Simulation summary

4H-carborundum, Mo(i) center, 4H polytype, charge +2, spin 1, about Cs symmetry, nucleus: C with 4 Si at 1.85 to 1.89 Å, 4.02 Å from the atom with the most spin, mean of 2 alike | r²SCAN on HSE06 geometries (remark: the ground state is unsure; in a test radical the isotropic part was over 25% off the all-electron value) | isotropic ¹³C hyperfine coupling constant 6.59 MHz | anisotropic ¹³C HFC A_aniso (A∥ = A_iso + 2A_aniso) 1.10 MHz
cubic diamond (carbon), B(C)-B(C) complex, charge -1, spin 1/2, about D3d symmetry, nucleus: C with 4 C at 1.53 to 1.55 Å, 2.44 Å from the atom with the most spin, mean of 6 alike | r²SCAN on HSE06 geometries (remark: in a test radical the isotropic part was over 25% off the all-electron value) | isotropic ¹³C hyperfine coupling constant 21.0 MHz | anisotropic ¹³C HFC A_aniso (A∥ = A_iso + 2A_aniso) 4.08 MHz